DFT results

Compound; System; Functional; Remark; Result
β-Si₃N₄(0001) (6.0 NH₂/nm², 6.0 NH/nm²); "N atom (in C4H14HfN3; bonded to 2 C and Hf; one of 2 alike) of the adsorbed product of the step N-Hf(NMe2)3* + NH3 → N-Hf(NH2)(NMe2)2* + HNMe2 (earlier: Hf(NMe2)4 binds at N-H and loses NMe2 as HNMe2), θ = 0.67 nm⁻²"; r2SCAN ΔSCF on r2SCAN+rVV10 geometries; "its lab check passed, but had no case like this; the product may have lower forms"; "N 1s BE (vs. E_vac of the adsorbate-free surface, one-point calibration to experiment) 401.13 eV; ΔBE(N 1s) vs. the substrate peak 0.71 eV; initial-state contribution to the substrate-referenced nitrogen 1s binding-energy shift 0.30 eV; final-state relaxation term in BE(N 1s) − BE(substrate N 1s) 0.41 eV"
cyclo[C(CHCH₃)CHCHCHCHCH]* + O* → cyclo[C(CHCH₂)CHCHCHCHCH]* + OH* on Mo(110); -; optB88-vdW//rev-vdW-DF2; the same calculation in rev-vdW-DF2 missed its lab check; energy barrier measured from the isolated adsorbed reactants 1.19 eV
reaction Ti(CH3CH(CH2)CH3)Br3* → Ti(CH3C(CH2)CH3)Br3* + H* on Al-terminated γ-TiAl(110); -; optB88-vdW//rev-vdW-DF2; this method puts whole depositions too far uphill; ΔE_rxn (species adsorbed separately) 0.17 eV
m-HfO₂ (1̄01) slab in vacuum (P21/c, 8 cation layers); with 1 adsorbed HF per face in a 35 Å² surface unit cell; r2SCAN+rVV10; "the same calculation in HSE06 missed its lab check; sensitive to the arrangement of H; the k-mesh can miss a band edge"; bulk-referenced ionization potential (average of the two surfaces) 7.67 eV
the reaction CH2CH* → C2H2* + H* on Si-terminated CoSi2(111); -; rev-vdW-DF2; not checked against measurements; ΔE_rxn (species adsorbed separately) -0.07 eV
atomic N adsorbed on fluorinated α-Al2O3(0001), with 15.3 bridging F per nm²; θ = 0.73 nm⁻²; RPBE-D3//r2SCAN+rVV10; not checked against measurements; "binding energy to the surface (negative if bound) -0.07 eV; adsorption energy E_ads, with ½ E(N₂) as the adsorbate reference 4.99 eV"
the gas-phase dissociation HCN → CN + H; parent molecule: hydrogen cyanide; CCSD(T)//ωB97X-D3(BJ); not checked against measurements; 0 K bond dissociation energy 5.38 eV
(3-aminopropyl)triethoxysilane adsorbed on Ru(0001), with a quarter layer of O in hcp hollows (2×2); associative (non-dissociative) adsorption at 0.57 nm⁻²; vdW-DF2; -; shortest bond from adsorbate N to surface Ru 2.35 Å
InGaZnO₄ in the amorphous state; "O atom (neighbours Ga at 1.91 Å (which has 4 O), Ga at 1.96 Å (5 O), Ga at 1.97 Å (3 O), In at 2.47 Å (6 O); 3.25 Å from the defect) at an O vacancy (charge 0; the missing O was bonded to 1 Ga and 3 Zn; nearest metals Ga at 1.5 Å, Zn at 1.5 Å, Zn at 2.6 Å, Zn at 2.7 Å and Ga at 3.6 Å), spectral broadening 1 eV, measured ZnO peak used as the energy calibration standard"; r2SCAN with half a core hole; "not checked against measurements; a learned potential made the glass"; "cross section at the 1st of 3 maxima in the O K-edge NEXAFS spectrum 1.00 Mb; maximum cross-section σ_max of O K-edge absorption peak 2 of 3 1.11 Mb; maximum cross-section of the 3rd of 3 peaks in the O K-edge absorption spectrum 0.98 Mb"
hydroxylated monoclinic ZrO2(-111), with 4.5 bridging OH per nm²; "reaction [C2H5O]* + Hf(NMe2)4 → NMe2* + [C2H5O]Hf(NMe2)3 (Hf(NMe2)4 = tetrakis(dimethylamido)hafnium) at a full inhibitor layer of ethanol (bound by EtOH + OH* → C2H5O* + H2O; 4.5 per nm²), less one molecule per cell,, 1.33 nm² cell, gas at 10 Pa"; transition-state theory on ωB97M-V//r2SCAN+rVV10; "not checked against measurements; a higher saddle may lie on the way; no saddle was found; the products lie above the transition state; with estimated vibrations"; "log10 of the net turnover frequency in s⁻¹ at 150 °C, neglecting competing reactions -21.8; log10 of the net turnover frequency in s⁻¹ at 250 °C, neglecting competing reactions -17.1; log10 of the net turnover frequency in s⁻¹ at 350 °C, neglecting competing reactions -13.9"
In₂O₃ in the amorphous state; O atom (bonded to 4 In at 2.06 to 2.45 Å) (the lower in coupling of 2 such), quenched structure 2, no defects; LAK on r2SCAN geometries; "such values missed their lab check; a learned potential made the glass"; ¹⁷O quadrupolar coupling constant C_Q 1.25 MHz
bare anatase TiO2(101); ordered monolayer of the amine C4H11N (R-NH2 → RNH2*, R = butyl), 2.58 molecules per nm², 1 per cell; r2SCAN+rVV10 on rev-vdW-DF2 geometries; not checked against measurements; energy change per molecule on reaction of the gas with the uncoated surface (negative if energy is released) -1.63 eV
amorphous In-Ga mixed oxide with a molar In-to-Ga ratio of 3:1; "O atom (neighbours Ga at 1.88 Å (which has 4 O), Ga at 1.91 Å (4 O), In at 2.19 Å (5 O), In at 2.55 Å (6 O); 2.25 Å from the defect) at an O vacancy (charge +2; the missing O was bonded to 4 In and 1 Ga; nearest metals Ga at 2.2 Å, In at 2.2 Å, In at 2.4 Å, In at 2.5 Å and In at 2.6 Å), spectral broadening 1 eV, measured ZnO peak used as the energy calibration standard"; LAK with a full core hole on r2SCAN geometries; "not checked against measurements; a learned potential made the glass; includes a lasting rearrangement of the glass"; "cross section at the 1st of 3 maxima in the O K-edge NEXAFS spectrum 1.12 Mb; maximum cross-section σ_max of O K-edge absorption peak 2 of 3 0.65 Mb; maximum cross-section of the 3rd of 3 peaks in the O K-edge absorption spectrum 0.63 Mb"
Ir(PF3) adsorbed on Ir(111); -; optB88-vdW//rev-vdW-DF2; the same calculation in rev-vdW-DF2 missed its lab check; formation energy relative to Ir(s), HF(g), PH₃(g) and H₂(g) -1.73 eV
amorphous Si₂N₂O surface with 1.7 NH₂/nm², 3.4 OH/nm² and 3.4 NH/nm²; "etch step (*O)SiF3 + HF(g) → *OH + SiF4(g) (HF breaking the last Si-O back bond; once the site has reacted with 2 HF; the site also has a dative bond to *NH2), at the Si that starts bonded to F at 1.64, F at 1.64, F at 1.67, N at 1.75 and O at 1.77 Å, whose 1.77 Å bond breaks, 1.18 nm² cell"; r2SCAN+rVV10; "its edge-sharing tetrahedra may be unusually reactive; one patch of a glass that a learned potential made; one site of one small amorphous model; other bonds change too; the reference surface relaxed to a lower form; the surface is metastable, as it has a lower form"; length of the newly formed O–H bond in the product 1.00 Å
niobium adatom on the silicon-terminated (101̄1) face of C40-phase NbSi₂; as-cleaved surface cell kept, top atoms shifted to the lowest minimum found; RPBE; "not checked against measurements; its lowest form is Nb on Si's site plus Si adatom; this form of the face wouldn't be stable in equilibrium"; ΔE_f^eff vs. stoichiometric bulk at 300 °C 1.07 eV